CoPtNi2 (space group I4/mmm) by HSE06 hybrid DFT → theoretical band gap 0.0 eV
BaAg10Zn2 (space group P-1) by HSE06 hybrid DFT → density of states within about 0.4 eV of the Fermi level 0.289 states/eV per atom
Y2Pt6Si (space group R-3m) by PET-MAD-S 1.6 (machine-learned potential) → shear modulus (Hill average) 46.61 GPa, Young's modulus (Hill average) 127.3 GPa, elastic constant C11 229.4 GPa, elastic constant C12 98.98 GPa, elastic constant C13 141.1 GPa, elastic constant C33 204.3 GPa
YScN2 (001) (space group I41/amd), 9.3 Å film by HISS → theoretical smallest direct gap 1.708 eV
CrIr5 (110) (space group P4/mmm), 7.6 Å film by r2SCAN meta-GGA → density of states within about 0.2 eV of the Fermi level 1.218 states/eV per atom, spin polarisation near the Fermi level 10.05 %, largest spin moment on one atom 3.295 μB
La2SbSe (space group P4/mmm), neutral vacancy on the lanthanum sublattice (V_{La}) (next to 2 Sb and 4 Se), 32-atom cell by DFT (PBEsol) → density of states within about 0.4 eV of the Fermi level 0.374 states/eV per atom
Co3NiO8 (space group R-3m), two-dimensional structure, 2 layers by r2SCAN+rVV10 → magnetic moment 0.2 μB/atom
Ti3GaC (space group P4/mbm) by PET-OMAD-S (machine-learned potential) (remark: doubtful) → bulk modulus 148 GPa